DFT results

| Formula | Symmetry | Case | Functional | Result |
|---|---|---|---|---|
| RaInSb | Pnma | - | r2SCAN+rVV10 | mean Bader charge (Ra) 1.33 e; mean Bader charge (In) -0.01 e; mean Bader charge (Sb) -1.33 e |
| orthorhombic Ag3TeF7 | Cmc2_1, orthorhombic | - | r2SCAN | energy above hull 61 meV/atom; cohesive energy 3.16 eV/atom; density 5.39 g/cm³; formation energy with spin-orbit coupling -1.599 eV/atom |
| tetragonal Ba2Pd4Bi3Sb | P-4m2, tetragonal | - | r2SCAN+rVV10 | interband ε2 (3 eV) 9.3; interband ε2 (5 eV) 7.4 |
| orthorhombic YbAcON | Pca2_1, orthorhombic | - | r2SCAN | volume 20.4 Å³ per atom |
| trigonal KYSnBr6 | P-31c, trigonal | - | r2SCAN+rVV10 | hole mass (in the ab plane) 10 m_e; hole mass (along c) 13 m_e |
| orthorhombic Mg3AuSn | Pmma, orthorhombic | - | r2SCAN | interband ε2 (3 eV) 9.1; interband ε2 (5 eV) 2.6 |
| FeSnF4 | C2/c | 119Sn Mössbauer spectrum | r2SCAN | isomer shift against CaSnO3 or SnO2 (Sn) 3.75 mm/s; quadrupole splitting (Sn) 1.43 mm/s; field gradient Vzz (Sn) -17.0 ×10²¹ V/m²; field gradient's asymmetry (Sn) 0.29 |
| tetragonal Gd2Zn2SbAsO2 | P4mm, tetragonal | - | r2SCAN | electrons per atom (filled shells, Gd 5d) 1.4; band centre from the valence band top (filled shells, Gd 5d) -4.79 eV; electrons per atom (filled shells, Gd 4f) 7.1; band centre from the valence band top (filled shells, Gd 4f) -5.42 eV; electrons per atom (filled shells, Zn 3d) 10; band centre from the valence band top (filled shells, Zn 3d) -7.86 eV |
| hexagonal GdCuPb | P6_3/mmc, hexagonal | - | r2SCAN | plasma frequency 2.22 eV; rms Fermi velocity 4.59 ×10⁵ m/s; resistivity times mean free path 51.8 ×10⁻¹⁶ Ω m²; lowest plasma frequency 1.72 eV; highest plasma frequency 2.43 eV; resistivity times mean free path along best axis 45.7 ×10⁻¹⁶ Ω m² |
| AlSeI | Pca21 | - | r2SCAN+rVV10 shifted to the HSE06 gap | refractive index at long wavelengths 2.16; electronic permittivity 4.66; refractive index at 589 nm 2.25; birefringence at long wavelengths 0.082; birefringence at 589 nm 0.095; Abbe number 17 |
| rhombohedral Zr3MoAl8 | R3m, rhombohedral | - | r2SCAN | volume 16.8 Å³ per atom |
| monoclinic LaSc3Te6 | P2_1/m, monoclinic | - | r2SCAN+rVV10 | field gradient Vzz (La) 2.43 ×10²¹ V/m²; field gradient's asymmetry (La) 0.92; quadrupole coupling size (La) 12.1 MHz; highest NQR line (La) 2.36 MHz |